Calculated properties

compound, symmetry, case, method, remark, result
Eu3Ga2P4, C2/c, -, r2SCAN+U, -, Curie Weiss temperature 30 K
Ba₂VN₃, Cmce, interstitial Ba, r2SCAN with HSE06 band edges, further charges may be stable, transition level below conduction band (+2/+1) 0.18 eV
Al₁₁O₁₅N, P1, "S on the N site, at the chemical potential limit most favorable to the defect", r2SCAN with HSE06 band edges, further charges may be stable, formation energy with Fermi level at valence band top (charge +1) -1.19 eV
Ni₂IrSn₄, C2/m, -, r2SCAN, -, field gradient Vzz (Ir) 13.6 ×10²¹ V/m²; field gradient's asymmetry (Ir) 0.66
SrIr4Si3, P4/mmm, -, r2SCAN, -, field gradient Vzz (Ir) 6.05 ×10²¹ V/m²; field gradient's asymmetry (Ir) 0.03
Sr₂Pd₃AuGa₄, P4̄m2, -, r2SCAN, -, quadrupole coupling size (Au) 239 MHz; highest NQR line (Au) 119 MHz
SrCrAsO₆, P312, -, r2SCAN+U, -, rms displacement along one axis at 0 K (Sr) 0.043 Å; rms displacement along one axis at 0 K (Cr) 0.038 Å; rms displacement along one axis at 0 K (As) 0.036 Å; rms displacement along one axis at 0 K (O) 0.056 Å
TiMn₂Rh₃, P4/mmm, -, r2SCAN + spin-orbit coupling, -, "orbital moments (spins along c, Mn) 0.013 μB; orbital moments (spins along a, Mn) 0.018 μB"
H₂SeO₄, P2₁2₁2₁, -, r2SCAN+rVV10, -, "rms displacement at 298 K (H, a) 0.164 Å; rms displacement at 298 K (H, b) 0.168 Å; rms displacement at 298 K (H, c) 0.201 Å; rms displacement at 298 K (Se, a) 0.097 Å; rms displacement at 298 K (Se, b) 0.107 Å; rms displacement at 298 K (Se, c) 0.126 Å"
SrPt₂Ga, R3̄m, -, r2SCAN, -, field gradient Vzz (Pt) -17.6 ×10²¹ V/m²; field gradient's asymmetry (Pt) 0.25
K₆Br₅, C2/m, -, HSE06, -, calculated least direct gap 0.98 eV
BaMn₂Ge₂, I4/mmm, -, r2SCAN + spin-orbit coupling, -, "orbital moments (spins along c, Mn) 0.010 μB; orbital moments (spins along a, Mn) 0.007 μB"